r2SCAN+rVV10 gives Ba₂CaTe₃ (space group P3̄m1) (calculated at 600 K) a frequency below which heat is carried (50%) of 46 cm-1 and a frequency below which heat is carried (90%) of 87 cm-1.

HSE06 with spin–orbit coupling gives electrons in Ba2SrTi2O7 (space group I4/mmm) a Seebeck coefficient at 900 K (doping 1e+18 per cm³) of -641 μV/K, a Seebeck coefficient at 900 K (doping 1e+19 per cm³) of -443 μV/K, a Seebeck coefficient at 900 K (doping 1e+20 per cm³) of -248 μV/K and a Seebeck coefficient at 900 K (doping 1e+21 per cm³) of -77 μV/K.